Calculations on Al3 Co1 Ni1 Rh1 (110) (P4mm, No. 99) (t$_{film}$ = 8.2 Å) with DFT-PBEsol yield a mean distance to the closest neighbouring atom of 2.434 Å, a slab thickness d between the centres of the outermost atoms of 6.394 Å and a smallest interatomic separation of 2.347 Å.
With DFT-PBEsol, we obtain for Nb1 Ti5 Zn6 (001) (Immm, No. 71) (t$_{film}$ = 5.9 Å) a mean distance to the closest neighbouring atom of 2.704 Å, a slab thickness d between the centres of the outermost atoms of 3.924 Å and a smallest interatomic separation of 2.699 Å.
Calculations on Ca1 Ge1 P1 Rh2 (100) (I4mm, No. 107) (t$_{film}$ = 6.0 Å) with DFT-r2SCAN yield a mean distance to the closest neighbouring atom of 2.470 Å, a slab thickness d between the centres of the outermost atoms of 4.381 Å and a smallest interatomic separation of 2.260 Å.
Calculations on C1 W2 (11$\bar{2}$0) (P$\bar{3}$1m, No. 162) (t$_{film}$ = 5.2 Å) with DFT-r2SCAN yield a mean distance to the closest neighbouring atom of 2.056 Å, a slab thickness d between the centres of the outermost atoms of 3.809 Å and a smallest interatomic separation of 2.040 Å.
Calculations on Au2 Pd5 Te1 (100) (I4/mmm, No. 139) (t$_{film}$ = 8.1 Å) with DFT-r2SCAN yield a mean distance to the closest neighbouring atom of 2.704 Å, a slab thickness d between the centres of the outermost atoms of 6.222 Å and a smallest interatomic separation of 2.663 Å.
Calculations on the (11-20) surface of Ir7Rh2 (P-31m) (9.4 Å film) with DFT-r2SCAN yield a mean distance to the closest neighbouring atom of 2.633 Å, a slab thickness d between the centres of the outermost atoms of 8.290 Å and a smallest interatomic separation of 2.607 Å.
Calculations on C2 Ge1 Si3 (100) (Pmn2$_{1}$, No. 31) (t$_{film}$ = 6.2 Å) with DFT-r2SCAN yield a mean distance to the closest neighbouring atom of 1.928 Å, a slab thickness d between the centres of the outermost atoms of 6.202 Å and a smallest interatomic separation of 1.791 Å.
With DFT-r2SCAN, we obtain for Cu5 Pd4 (110) (I4/mmm, No. 139) (t$_{film}$ = 17.0 Å) a mean distance to the closest neighbouring atom of 2.595 Å, a slab thickness d between the centres of the outermost atoms of 15.37 Å and a smallest interatomic separation of 2.570 Å.
With DFT-r2SCAN, we obtain for Ag2 Ga1 In1 Sr1 (010) (Imm2, No. 44) (t$_{film}$ = 6.7 Å) a mean distance to the closest neighbouring atom of 2.776 Å, a slab thickness d between the centres of the outermost atoms of 4.985 Å and a smallest interatomic separation of 2.553 Å.
Calculations on a (100) film of BaPtAuBi2 (about 10 Å thick (on the ordered crystal's own axes), with Sb for the outermost Bi) with DFT-PBEsol yield a mean distance to the closest neighbouring atom of 2.839 Å, a thickness between the outermost atoms of 7.843 Å and a minimum distance d$_{min}$ from a substitution site to any atom in the rest of the slab of 2.592 Å.
With DFT-PBEsol, we obtain for Au3 Pd2 Sn2 (110) (C2/m, No. 12) (t$_{film}$ = 9.8 Å) a mean distance to the closest neighbouring atom of 2.673 Å, a slab thickness d between the centres of the outermost atoms of 8.624 Å and a smallest interatomic separation of 2.526 Å.
With DFT-PBEsol, we obtain for a slab model of the (10$\bar{1}$0) surface of Al1 Au1 Ni1 Zr1 (ca. 11 Å thick, outermost gold exchanged for palladium) a mean distance to the closest neighbouring atom of 2.514 Å, a thickness between the outermost atoms of 9.621 Å and a minimum distance d$_{min}$ from a substitution site to any atom in the rest of the slab of 2.503 Å.
Calculations on a two-dimensional (2D) nanosheet of Ba1 Bi2 F12 (P$\bar{1}$, No. 2) (1-layer) with r2SCAN+D3(BJ) yield a mean distance to the closest neighbouring atom of 2.054 Å, a thickness between the outermost atoms of 8.234 Å, a unit-cell edge length a of 4.977 Å and a lattice constant b of 4.978 Å.
Calculations on As2 Ca1 Cu2 (11$\bar{2}$0) (P$\bar{3}$m1, No. 164) (t$_{film}$ = 6.0 Å) with DFT-r2SCAN yield a mean distance to the closest neighbouring atom of 2.481 Å, a slab thickness d between the centres of the outermost atoms of 4.103 Å and a smallest interatomic separation of 2.357 Å.
Calculations on a slab model of the (111) surface of Br6 Cs2 Mn1 (slab thickness of about 12 Å, indexed in the ordered cell, Cs atoms nearest the surface replaced with Rb) with DFT-PBEsol yield a mean distance to the closest neighbouring atom of 2.691 Å, a thickness between the outermost atoms of 8.899 Å and a minimum distance d$_{min}$ from a substitution site to any atom in the rest of the slab of 3.481 Å.
With DFT-r2SCAN, we obtain for In1 O4 W1 (001) (P2$_{1}$/c, No. 14) (t$_{film}$ = 8.0 Å) a mean distance to the closest neighbouring atom of 1.900 Å, a slab thickness d between the centres of the outermost atoms of 8.001 Å and a smallest interatomic separation of 1.725 Å.